Calculated properties

PbSr (P4/mmm) by r2SCAN (remark: doubtful: the cell and its end members may not have kept one structure) => ΔH_mix from the Fm-3m end members Sr and Pb -665.9 meV atom⁻¹